Ag5Cl2PS4 [Amm2] was studied in DFT-PBE, where its conduction-band effective mass equals 0.23 m₀.
CaCl2 [R-3m] was studied in r²SCAN+D3(BJ)-ATM, where its conduction-band effective mass equals 0.91 m₀.
Within DFT-PBE, α-N4Si3 ((0001) in-plane biaxial strain of -1.5%) is found to have a conduction-band effective mass of 0.71 m₀. Measurements on N4Si3 (amorphous) find an electron mass of 0.5 m_e (film, approximate value).
Within DFT-PBE, Cd5HgS6 [Cm] is found to have a conduction-band effective mass of 0.09 m₀.
Within AM05, GeHfO4 [R-3m] is found to have a conduction-band effective mass of 0.38 m₀.
BaCuFSe [P4/nmm] was studied in DFT-PBEsol, where its conduction-band effective mass equals 0.43 m₀.
Within DFT-PBE, AlO7ScSi2 [C2] ((100) in-plane biaxial strain of -0.75%) is found to have a conduction-band effective mass of 1.82 m₀.
Within DFT (LDA), PBr3 [P63] is found to have a conduction-band effective mass of 1.13 m₀.
Within vdW-DF, S3SeSnZr [P3m1] (uniaxial strain ε = -0.75% along [1-100]) (remark: doubtful) is found to have a conduction-band effective mass of 0.45 m₀.
Within PW91, O4SiTi [F-43m] is found to have a conduction-band effective mass of 3.77 m₀.
Within DFT-PBEsol, Hf2O8SiZr [I-4m2] ((001) in-plane biaxial strain of +1.5%) is found to have a conduction-band effective mass of 0.59 m₀.
rock-salt LiCl [Fm-3m] (at 3 GPa) was studied in mBJ, where its conduction-band effective mass equals 0.50 m₀.
Al2BaHfO6 [P4/mmm] (pressurized to 2.5 GPa) was studied in revPBE, where its conduction-band effective mass equals 0.54 m₀.
Na2NbO6Ta [R3] (uniaxial strain ε = -0.5% along [0001]) was studied in DFT-PBEsol, where its conduction-band effective mass equals 0.68 m₀.
NbO5Ta [Pmc2_1] (uniaxial strain ε = -0.75% along [010]) was studied in DFT-PBE, where its conduction-band effective mass equals 0.76 m₀.
MgO6Sn5 [P4mm] (+1.6% biaxial strain in (001), no Poisson relaxation) was studied in r²SCAN+D3(BJ), where its conduction-band effective mass equals 0.39 m₀.